DFT results

cesium tin triiodide (Pnma) by rev-vdW-DF2 (remark: it relaxed far from the starting structure) -> ΔHf -0.97 eV atom⁻¹
barium gadolinium niobate (I4/m) by r²SCAN0 -> net spin moment 0.70 μB/atom